Simulation summary

| formula | symmetry | functional | ρ_calc [g cm⁻³] | average nearest-neighbour interatomic distance [Å] | length of lattice vector a [Å] | cell length b [Å] | c lattice constant [Å] | mean bond length between the Sr site and its 6 nearest neighbours [Å] |
|---|---|---|---|---|---|---|---|---|
| orthorhombic PbSr3Se4 | Pmmm | r2SCAN meta-GGA | 5.335 | 3.122 | 4.423 | 6.246 | 8.854 | 3.127 |